Task: estimate the r2SCAN on HSE06 geometries result for a vacancy on the oxygen sublattice in β-gallium oxide (charge +1, spin 1/2, on the O site with 3 Ga at a mean 1.91 Å, about Cs symmetry, nucleus: Ga with 5 O at 1.90 to 2.03 Å, 3.49 Å from the atom with the most spin, mean of 2 alike) (remark: this charge is never the stable one).
Answer: quadrupole coupling eQVzz/h of ⁶⁹Ga 27.7 MHz and net spin on the atom (in its Voronoi cell) 0.064 electrons

Q: What does rev-vdW-DF2 give for SiH3SiH2 on Ru(0001) (remark: this method missed its lab check; an adsorbate has partly split; some starts fell apart, so it may be short-lived)?
A: The formation energy (against SiH4(g) and H2(g)) is -4.57 eV.

Q: What does LDA on r2SCAN+rVV10 geometries give for a polar o-phase (Pca21) HfO2 (001) film with 4 layers of metal ions and vacuum on both sides (polarization along c, 1 F⁻ adsorbed on the positive surface and 1 O replaced by F on the negative surface per 26 Å² cell) (remark: not checked against measurements)?
A: The surface energy (mean of both faces, relative to the crystal and free HF and H2O at 0 K) is 1.24 J/m², the energy relative to the bulk monoclinic (P21/c) phase and free HF and H2O at 0 K is 553.3 meV per cation, the energy of the crystal that it was cut from relative to the bulk monoclinic (P21/c) phase is 48.6 meV per cation and the vacuum level at the polarization's positive face minus that at its negative face is -1.02 eV.

Q: What does r2SCAN meta-GGA give for Si-terminated (100) face of cubic fluorite-type CoSi2 with an isolated F adatom in each surface cell (113 Å² surface supercell) (remark: the bare face reconstructs in this cell)?
A: The mean Si-F bond length between added atoms and the substrate is 1.62 Å.